Compound & System & Method & Remark & Initial-state O 1s binding energy relative to the average for oxygen in the defect-free film [eV] & Initial-state ΔBE(O 1s) vs. the same atom without the defect [eV] \\
\hline
a-In–Ga–Zn–O with cation ratio In:Ga:Zn = 1:1:4 & O atom (bonded to 4 Zn; 3.64 Å from the defect) at an O vacancy holding one H (charge +1; as H on metal; the missing O was bonded to 1 Ga and 2 Zn; nearest metals Zn at 1.9 Å, Ga at 1.9 Å, Zn at 2.3 Å, Zn at 3.5 Å and In at 3.6 Å) & r²SCAN & not checked against measurements; a learned potential made the glass; without the cell's charged background, about 0.2 eV higher per unit of positive charge; with the core hole its sign may differ & -0.40 & 0.19 \\
amorphous InGaZnO4 & O atom (bonded to 2 In and 1 Ga; 3.09 Å from the defect) at an O vacancy holding one H (charge +1; as H on metal; the missing O was bonded to 2 In and 1 Ga; nearest metals Ga at 1.8 Å, In at 2.2 Å, In at 3.0 Å, Ga at 3.7 Å and Ga at 3.7 Å) & r²SCAN & not checked against measurements; a learned potential made the glass; without the cell's charged background, about 0.2 eV higher per unit of positive charge; with the core hole its sign may differ & -0.32 & -0.01 \\